DFT results

free-standing HfO2 slab (parent phase: polar orthorhombic Pca21, orientation: (100), cation layers: 6), polar axis c, 1×2 cell, bare, doped with 1 La for Hf and 1 interstitial H per 51 Å² cell, dopants in the second cation layer; one-shot HSE06 on r2SCAN+rVV10 orbitals and geometries (remark: not checked against measurements; includes a lasting rearrangement of the host; includes a move of the H to the surface); solution energy relative to hexagonal La2O3, H2O and monoclinic HfO2: 0.419 eV per La
substrate-free Hf0.5Zr0.5O2 film 6 cation layers thick, cut parallel to the (101) plane of the tetragonal P42/nmc crystal, indexed on a 3.6 × 3.6 × 5.2 Å cell, Hf and Zr in alternate planes, bare, doped with 2 La for Hf and 1 O vacancy per 45 Å² cell, dopants in the second cation layer; LDA on r2SCAN+rVV10 geometries (remark: not checked against measurements; the doped film is only metastable); solution energy E_sol of La from hexagonal La2O3, with release of monoclinic HfO2: -0.528 eV per La; doping-induced shift of the dopant-side vacuum level relative to the far-side vacuum level: -1.21 eV
substrate-free ZrO2 film 6 cation layers thick, cut parallel to the (101) plane of the tetragonal P42/nmc crystal, 3.6 × 3.6 × 5.2 Å cell setting, bare surfaces, 2 Zr replaced by La in the 2nd cation layer and 1 O removed from the slab per 45 Å² cell; r2SCAN on r2SCAN+rVV10 geometries (remark: not checked against measurements; the doped film is only metastable); solution energy E_sol of La from hexagonal La2O3, with release of monoclinic ZrO2: -0.304 eV per La; doping-induced shift of the dopant-side vacuum level relative to the far-side vacuum level: -1.24 eV